Simulation summary

compound & case & theory & remark & atoms-in-molecules charge on the reacting silicon atom in the transition structure [e] & atoms-in-molecules charge on the reacting fluorine atom in the transition structure [e] \\
\hline
α-SiO2 (cristobalite) (101) functionalized with 4.9 OCH3 groups per nm² & etch step (*O)3Si(OCH3) + HF(g) + H2O(g) → (*O)2SiF(OCH3) + *OH + H2O(g) (HF breaking the Si-O back bond, with H2O as the proton's relay), 1.63 nm² surface cell & r2SCAN+rVV10 & charges from the smooth valence density & 3.25 & -0.83 \\